Computed values

TaWMo2C4 [P3m1], B substituting for C (next to 3 Ta and 3 W), 1 in 16 / r2SCAN / energy of substitution 1.23 eV
B₅N₃P₂ [Imm2], silicon-on-boron substitution (next to 4 N), sublattice concentration 1/35 / TM (remark: doubtful: it includes the strain energy of another functional's geometry) / energy of substitution 1.38 eV